Computed values

mBJ run on Ga3AlSb4 [Pmm2, #25], uniaxially strained by -0.75% along [010] finished: electron effective mass m* = 0.15 mₑ
PBE run on WVS3Se [P3m1] finished: N(E) within ~0.2 eV of E_F = 0.343 states/eV per atom, spin polarization near the Fermi level = -45.07 %, highest spin magnetic moment among all atomic sites = 0.725 μB